r2SCAN+rVV10 gives tetragonal (P42/nmc) Hf0.5Zr0.5O2 with Y on 3.12% of the cation sites, Ga on 3.12% of the cation sites and compensating vacancies on 1.56% of the O sites (stress-free, one quasi-random Hf15Zr15YGaO63 cell) (remark: not checked against measurements; the tetragonal cell is distorted, and is tetragonal only on average) a Hill bulk modulus, BH of 183 GPa and a polycrystalline shear modulus in the Hill approximation of 59 GPa. DFT-r2SCAN gives polar orthorhombic (Pca21) ZrO2 with La on 6.25% of the cation sites, Gd on 6.25% of the cation sites and compensating vacancies on 3.12% of the O sites (stress-free, one quasi-random Zr28La2Gd2O62 cell) (remark: not checked against measurements; the polar phase is strongly distorted; uncertain, as one strain is very soft) a Hill bulk modulus, BH of 195 GPa and a polycrystalline shear modulus in the Hill approximation of 77 GPa. r2SCAN+rVV10 predicts that P21/c-phase ZrO2 with 6.25% of cation sites La, 3.12% of cation sites Si and 1.56% of O sites vacant to compensate charge (cell and ions relaxed to zero stress, single Zr29La2SiO63 SQS cell) (remark: not checked against measurements; the monoclinic phase is strongly distorted) has a Hill bulk modulus, BH of 169 GPa and a polycrystalline shear modulus in the Hill approximation of 78 GPa. r2SCAN+rVV10 predicts that Ti-doped m-Hf0.5Zr0.5O2 (P21/c), 37.5 cat% Ti (cell and ions relaxed to zero stress, single Ti12Hf10Zr10O64 SQS cell) (remark: not checked against measurements) has a Hill bulk modulus, BH of 163 GPa and a polycrystalline shear modulus in the Hill approximation of 83 GPa. DFT-HSE06 gives polar orthorhombic (Pca21) ZrO2 with Al on 12.5% of the cation sites, Ge on 6.25% of the cation sites and compensating vacancies on 3.12% of the O sites (stress-free, one quasi-random Zr26Al4Ge2O62 cell) (remark: not checked against measurements; the polar phase is strongly distorted; uncertain, as one strain is very soft) a Hill bulk modulus, BH of 130 GPa and a polycrystalline shear modulus in the Hill approximation of 58 GPa. DFT (LDA) gives charge-compensated W-doped polar orthorhombic HfO2 (Pca2_1) with W on 6.25% and vacancies on 3.12% of the cation sites (cell and ions relaxed to zero stress, single Hf29W2O64 SQS cell) (remark: not checked against measurements) a Hill bulk modulus, BH of 216 GPa and a polycrystalline shear modulus in the Hill approximation of 111 GPa. r2SCAN+rVV10 predicts that P21/c ZrO2 with 6.25% Y on the cation sublattice, 1.56% compensating vacancies on the O sublattice and sequential dopant filling of adjacent (010) cation planes (indexed in the polar cell) (Zr30Y2O63 supercell, zero stress) (remark: not checked against measurements) has a Hill bulk modulus, BH of 169 GPa and a polycrystalline shear modulus in the Hill approximation of 88 GPa. r2SCAN+rVV10 predicts that tetragonal (P42/nmc) ZrO2 with Ge on 18.8% of the cation sites (stress-free, one quasi-random Zr26Ge6O64 cell) (remark: not checked against measurements) has a Hill bulk modulus, BH of 198 GPa and a polycrystalline shear modulus in the Hill approximation of 52 GPa. DFT-PBEsol predicts that polar orthorhombic (Pca21) Hf0.5Zr0.5O2 with Al on 12.5% of the cation sites and Ta on 12.5% of the cation sites (stress-free, one quasi-random Hf12Zr12Al4Ta4O64 cell) (remark: not checked against measurements; uncertain, as one strain is very soft) has a Hill bulk modulus, BH of 101 GPa and a polycrystalline shear modulus in the Hill approximation of 69 GPa. DFT-PBEsol gives Gd/Nb co-substituted Pca2₁ HfO2 (Gd on 12.5% of cation sites, Nb on 12.5% of cation sites) (cell and ions relaxed to zero stress, single Hf24Gd4Nb4O64 SQS cell) (remark: not checked against measurements) a Hill bulk modulus, BH of 195 GPa and a polycrystalline shear modulus in the Hill approximation of 100 GPa. r2SCAN+rVV10 gives tetragonal (P42/nmc) ZrO2 with Ce on 12.5% of the cation sites, with the dopants clustered on neighbouring sites (stress-free, Zr28Ce4O64 cell) (remark: not checked against measurements) a Hill bulk modulus, BH of 188 GPa and a polycrystalline shear modulus in the Hill approximation of 74 GPa. r2SCAN+rVV10 gives monoclinic (P21/c) ZrO2 with Cd on 9.38% of the cation sites and compensating vacancies on 4.69% of the O sites (stress-free, one quasi-random Zr29Cd3O61 cell) (remark: not checked against measurements) a Hill bulk modulus, BH of 188 GPa and a polycrystalline shear modulus in the Hill approximation of 79 GPa. DFT-HSE06 gives Pca2₁ ZrO2 with 18.8% Cr on cation sites, compensated by vacancies on 4.69% of O sites (cell and ions relaxed to zero stress, single Zr26Cr6O61 SQS cell) (remark: not checked against measurements; the polar phase is strongly distorted) a Hill bulk modulus, BH of 147 GPa and a polycrystalline shear modulus in the Hill approximation of 72 GPa. r2SCAN+rVV10 predicts that Y-substituted polar orthorhombic ZrO2 with Y on 6.25% of cation sites, having compensating vacancies on 1.56% and uncompensated vacancies on 1.56% of its O sites (cell and ions relaxed to zero stress, single Zr30Y2O62 SQS cell) (remark: not checked against measurements) has a Hill bulk modulus, BH of 204 GPa and a polycrystalline shear modulus in the Hill approximation of 97 GPa. r2SCAN+rVV10 predicts that tetragonal Hf0.5Zr0.5O2 in P42/nmc with Al at 12.5% and Si at 6.25% of the cation sites and O vacancies at 3.12% of the O sites for charge neutrality (cell and ions relaxed to zero stress, single Hf13Zr13Al4Si2O62 SQS cell) (remark: not checked against measurements; the tetragonal cell is distorted, and is tetragonal only on average) has a Hill bulk modulus, BH of 165 GPa and a polycrystalline shear modulus in the Hill approximation of 55 GPa. DFT-PBEsol predicts that Pca2₁ ZrO2 with 12.5% Er on cation sites, compensated by vacancies on 3.12% of O sites (cell and ions relaxed to zero stress, single Zr28Er4O62 SQS cell) (remark: not checked against measurements; a more distorted form of the stress-free polar phase is lower) has a Hill bulk modulus, BH of 203 GPa and a polycrystalline shear modulus in the Hill approximation of 87 GPa.